{"compound": "Zn3N2", "space_group": "P-3m1", "method": "optB88-vdW", "electronic density of states near the Fermi level (within about 0.2 eV) [states/eV per atom]": 0.039}
{"compound": "hexagonal Zr₂CSb", "space_group": "P6₃/mmc", "method": "r2SCAN meta-GGA", "electronic density of states near the Fermi level (within about 0.2 eV) [states/eV per atom]": 0.491}